MnFePt2Ni7 (Cm)
functional: v2-sregTM
magnetic moment: 1.09 μB per atom